First-principles data

Within GGA-PBEsol, the Σ57 (227)[1-10] symmetric tilt grain boundary in fcc Cu (remark: the same calculation in r2SCAN missed its lab check; a lower structure may exist) is found to have a grain boundary energy of 0.665 J/m^2. the (312)-twinned interface between two C11b MoSi2 crystals was studied in RPBE (remark: not checked against measurements), where its grain boundary energy equals 1.959 J/m^2. the Σ79 (11 1 6)[11-2] symmetric tilt grain boundary in bcc W was studied in RPBE (remark: the same calculation in r2SCAN missed its lab check), where its grain boundary energy equals 2.706 J/m^2. the Σ73 (830)[001] symmetric tilt grain boundary in fcc Ir was studied in r2SCAN meta-GGA (remark: this method missed its lab check), where its grain boundary energy equals 1.877 J/m^2 and its excess volume per unit area equals 0.42 Å. the Σ51 (551)[1-10] symmetric tilt grain boundary in rock-salt HfN was studied in RPBE (remark: not checked against measurements; a lower structure may exist), where its grain boundary energy equals 1.572 J/m^2. the Σ21 (541)[-111] symmetric tilt grain boundary in bcc Nb was studied in RPBE (remark: the same calculation in r2SCAN missed its lab check; may depend on the cell's size), where its grain boundary energy equals 0.894 J/m^2. Within GGA-PBEsol, the [010](503) symmetrical tilt boundary in β-tin (remark: the same calculation in r2SCAN missed its lab check; may depend on the cell's size; the boundary is a wide layer; sensitive to the k-points) is found to have a grain boundary energy of 0.234 J/m^2. Within r2SCAN meta-GGA, the Σ25 (534)[11-2] symmetric tilt grain boundary in bcc Ta (remark: this method missed its lab check) is found to have a grain boundary energy of 1.272 J/m^2 and an excess volume per unit area of 0.12 Å. Within RPBE, the asymmetric 33.6° grain boundary (-2 -13 5)/(-3 -3 2) (Σ33) in CsCl-type OsAl (remark: not checked against measurements) is found to have a grain boundary energy of 1.4 J/m^2. Within r2SCAN meta-GGA, the (111) twin boundary in monoclinic ZrO2 (remark: not checked against measurements) is found to have a grain boundary energy of 0.974 J/m^2 and an excess volume per unit area of 0.11 Å. the (100) twin boundary in β-Ga2O3 was studied in HSE06 hybrid DFT (remark: not checked against measurements), where its grain boundary energy equals 0.014 J/m^2. Within r2SCAN meta-GGA, the asymmetric 61.9° grain boundary (1 -5 5)/(-7 -1 1) (Σ17) in fcc Au (remark: not checked against measurements) is found to have a grain boundary energy of 0.28 J/m^2. the Σ51 (551)[1-10] symmetric tilt grain boundary in diamond-cubic Si was studied in GGA-PBEsol (remark: not checked against measurements), where its grain boundary energy equals 0.434 J/m^2. [1-210](10-15) STGB of hcp Hf was studied in GGA-PBEsol (remark: the same calculation in r2SCAN missed its lab check; may depend on the cell's size), where its grain boundary energy equals 0.943 J/m^2. the Σ7 (21-30)[0001] symmetric tilt grain boundary in hcp Zr was studied in RPBE (remark: the same calculation in r2SCAN missed its lab check; a lower structure may exist; may depend on the cell's size), where its grain boundary energy equals 0.485 J/m^2. the Σ3 [1-10] (11-1)/(-1-15) ATGB in rocksalt MgO was studied in GGA-PBEsol (remark: not checked against measurements), where its grain boundary energy equals 2.424 J/m^2. the Σ25 (430)[001] symmetric tilt grain boundary in diamond-cubic Ge was studied in HSE06 hybrid DFT (remark: not checked against measurements; may depend on the cell's size), where its grain boundary energy equals 0.541 J/m^2. Within r2SCAN meta-GGA, the (21-34) twin boundary in WC-type MoP (remark: not checked against measurements) is found to have a grain boundary energy of 1.848 J/m^2 and an excess volume per unit area of 0.31 Å. Within r2SCAN meta-GGA, the asymmetric 96° grain boundary (1 -13 4)/(-1 5 5) in C49 ZrSi2 (remark: not checked against measurements) is found to have a grain boundary energy of 0.97 J/m^2. the Σ21 (4-21)[11-2] symmetric tilt grain boundary in rock-salt TaC was studied in r2SCAN meta-GGA (remark: not checked against measurements), where its grain boundary energy equals 2.603 J/m^2 and its excess volume per unit area equals 0.45 Å. the rutile TiO2 STGB with boundary plane (102) and tilt axis [010] was studied in GGA-PBEsol (remark: not checked against measurements; may depend on the cell's size), where its grain boundary energy equals 0.811 J/m^2. Within r2SCAN meta-GGA, the Σ53 (720)[001] symmetric tilt grain boundary in fcc Al (remark: this method missed its lab check) is found to have a grain boundary energy of 0.686 J/m^2 and an excess volume per unit area of 0.44 Å. Within GGA-PBEsol, the (11-23) twin–matrix interface in WC-type WC (remark: not checked against measurements) is found to have a grain boundary energy of 4.058 J/m^2. Within r2SCAN meta-GGA, the Σ7 (321)[-111] symmetric tilt grain boundary in fluorite CoSi2 (remark: not checked against measurements) is found to have a grain boundary energy of 1.311 J/m^2 and an excess volume per unit area of 0.17 Å.